Simulation summary

At the r2SCAN with HSE06 band edges level, the crystalline Pt$_3$Nb–ZrO$_2$ interface, with 2 interfacial O atoms per nm² (remark: a learned potential made the glass; doubtful) shows a p-type SBH of 3.011 eV.
According to r2SCAN+rVV10 with HSE06 band edges, the BeTe(110) (F-43m)/CuAlSe$_2$(110) (I-42d) heterojunction has a valence band offset (BeTe relative to CuAlSe$_2$) of 0.57 eV.
At the r2SCAN+rVV10 level, ZrNi$_3$(10-11) (P6$_3$/mmc) on a GdNbO$_4$(110) (C2/c) substrate shows a shortest nearest-neighbor distance across the interface of 1.93 angstrom and an interface dipole (ID) of 2.19 eV.
At the r2SCAN+rVV10 level, Ge(100) (Fd-3m) on an ErNiSb(100) (F-43m) substrate shows a work of separation (WoS) of 1.83 J/m2, a shortest nearest-neighbor distance across the interface of 2.22 angstrom and an interface dipole (ID) of 0.73 eV.